Calculated properties

DFT-PBE run on VTaSe4 in Cmmm, no. 65, uniaxial strain ε = -0.75% along [001] finished: a-axis length = 8.688 Å, b = 8.873 Å, lattice constant c = 3.545 Å, mass per unit volume = 6.658 g/cm3, average nearest-neighbor distance = 2.513 Å, shortest V–neighbor distance in the first coordination shell = 2.475 Å
DFT-PBE run on In2GaAlS6 in P-6m2, no. 187 finished: a-axis length = 3.997 Å, lattice constant c = 15.50 Å, mass per unit volume = 4.016 g/cm3, average nearest-neighbor distance = 2.461 Å, shortest Ga–neighbor distance in the first coordination shell = 2.308 Å, distance from Ga to its farthest first-shell neighbor = 2.543 Å
DFT-PBEsol run on Mo3CrN4 in C2/m, no. 12 finished: a-axis length = 4.860 Å, b = 2.802 Å, lattice constant c = 10.99 Å, mass per unit volume = 8.782 g/cm3, average nearest-neighbor distance = 2.108 Å, β (conventional cell) = 90.00 °
DFT-PBEsol run on NaAgO in I4/mmm, no. 139, initial space group I4/mmm finished: a-axis length = 9.360 Å, lattice constant c = 4.638 Å, mass per unit volume = 4.801 g/cm3, average nearest-neighbor distance = 2.141 Å, minimum nearest-neighbour distance for Ag = 2.044 Å; vs experiment: a = 9.52, c = 4.617 Å